DFT results

According to LC-ωPBE-D3(BJ)/SMD//B3LYP-D4, the Si–Si bond-breaking reaction of NH₄⁺/F⁻ with Si(OH)₃-SiH₃, a cluster model for silicon, in water (explicit solvation by 3 extra waters, 1 molar etchant in preassociated form, associative channel) (remark: this method missed its lab check) has a Gibbs free energy of activation ΔG‡ at 25 °C for the greatest climb from the reactants or any previously reached minimum of 74.8 kJ/mol and a log₁₀(k_TST/s⁻¹) per bond (25 °C, [preassociated etchant] = 1 M) of -0.3. At the PBE0-D3(BJ)/SMD//B3LYP-D4 level, the aqueous cleavage of the In-O bond of In(OH)2(H2O)-OGa(OH)2(H2O) (a cluster model of an oxide of In, Ga, Zn or Sn, such as IGZO or ITO) by H2O2 (keeping its O-O bond) (3 extra explicit H2O, [etchant] = 1 M, incoming ligand coordinates to the metal first) (remark: this method missed its lab check; the metal has fewer neighbors than in many solids, so may react far more easily than its film; the metal may hold too few waters; ωB97M-V's barriers on metals are below measured ones; forms with a further bridge, which can be much lower, were left out) shows a Gibbs free energy of activation ΔG‡ at 25 °C for the greatest climb from the reactants or any previously reached minimum of 40.7 kJ/mol and a per-bond log10 TST rate (rate in s⁻¹) for 1 M etchant at T = 25 °C of 5.7. At the PBE0-D3(BJ)/SMD//B3LYP-D4 level, the aqueous cleavage of the Si-N bond of Si(NH2)2(OH)-NH2 (a cluster model of silicon nitride) by H3PO4 (3 further explicit waters, etchant at 1 mol/L, an alternative to the lowest path found, associative path) (remark: this method missed its lab check; ωB97M-V's Si-N barriers are far below those from measured etch rates) shows a Gibbs free energy of activation ΔG‡ at 25 °C for the greatest climb from the reactants or any previously reached minimum of 44.3 kJ/mol. According to r2SCAN-D4/SMD//B3LYP-D4, H₃O⁺-assisted hydrolytic Si–C bond rupture in aqueous medium (Si(OH)₃-CH₂CH₂SiH₃ cluster for SiC or SiCO) (explicit solvation by 3 further H2O, 1 mol dm⁻³ etchant, direct mechanism involving no adduct, as an alternative to the lowest route found) (remark: this method missed its lab check; probably too high, as the hydronium must stay beside the bond) has a Gibbs free energy of activation ΔG‡ at 25 °C for the greatest climb from the reactants or any previously reached minimum of 195.2 kJ/mol. According to ωB97M-V/C-PCM//B3LYP-D4, the aqueous cleavage of the Si-H bond of Si(GeH3)F2-H (a cluster model of SiGe) by F⁻ (3 further explicit waters, etchant at 1 mol/L, associative path) (remark: this method missed its lab check) has a Gibbs free energy of activation ΔG‡ at 25 °C for the greatest climb from the reactants or any previously reached minimum of 80.0 kJ/mol and a per-bond log10 TST rate (rate in s⁻¹) for 1 M etchant at T = 25 °C of -1.2. At the DLPNO-CCSD(T)/CBS//B3LYP-D4 plus ωB97M-V/SMD solvation level, the aqueous cleavage of the Si-O bond of Si(OH)F2-OSiH3 (a cluster model of SiO2) by water (helped by HF) (3 further explicit waters, etchant at 1 mol/L, an alternative to the lowest path found, associative path) (remark: this method missed its lab check) shows a Gibbs free energy of activation ΔG‡ at 25 °C for the greatest climb from the reactants or any previously reached minimum of 65.1 kJ/mol. At the ωB97M-V/SMD//B3LYP-D4 level, neutral aqueous hydrolysis of Ga(OH)₂(H₂O)–AsH₂ (a cluster mimicking GaAs) at the Ga–As bond (1 further explicit water, in pure water, hydrolysis) (remark: this method missed its lab check; the metal has fewer neighbors than in many solids, so may react far more easily than its film; the metal may hold too few waters; ωB97M-V's barriers on metals are below measured ones) shows a Gibbs free energy of activation ΔG‡ at 25 °C for the greatest climb from the reactants or any previously reached minimum of 83.4 kJ/mol and a log10 k (Eyring, per bond, k in s⁻¹, 25 °C, pure water) of -1.8. At the DLPNO-CCSD(T)/CBS//B3LYP-D4 plus ωB97M-V/SMD solvation level, the aqueous cleavage of the B-N bond of B(OH)2-NHBH2 (a cluster model of boron nitride) by F⁻ (3 further explicit waters, etchant at 1 mol/L, associative path) (remark: this method missed its lab check) shows a Gibbs free energy of activation ΔG‡ at 25 °C for the greatest climb from the reactants or any previously reached minimum of 119.1 kJ/mol and a per-bond log10 TST rate (rate in s⁻¹) for 1 M etchant at T = 25 °C of -8.1.